Calculated properties

At the r²SCAN+rVV10 level, calcium and molybdenum co-doped tetragonal-phase ZrO2 (P42/nmc), at 6.25% and 6.25% of cation sites, respectively (fully relaxed Zr28Ca2Mo2O64 supercell, one special quasi-random structure) shows a mean Born effective charge of Ca of 2.55 e, a mean Born effective charge of Zr of 5.46 e, a mean Born effective charge of Mo of 5.89 e and a mean Born effective charge of O of -2.65 e.
According to r²SCAN+rVV10, polar orthorhombic ZrO2 (space group 29) with cation-site Ca at 6.25% and compensating O vacancies on 3.12% of the O sublattice ((001) film, 0% epitaxial strain, one Zr30Ca2O62 SQS supercell) (remark: the polar phase is strongly distorted) has a mean Born effective charge of Ca of 2.52 e, a mean Born effective charge of Zr of 5.35 e and a mean Born effective charge of O of -2.67 e.
According to r²SCAN+rVV10, Ca-doped monoclinic Hf0.75Zr0.25O2 (P21/c) with Ca on 6.25% of cation sites and charge-compensating vacancies on 3.12% of O sites (fully relaxed Hf23Zr7Ca2O62 supercell, one special quasi-random structure) has a mean Born effective charge of Ca of 2.54 e, a mean Born effective charge of Hf of 5.10 e, a mean Born effective charge of Zr of 5.16 e and a mean Born effective charge of O of -2.56 e.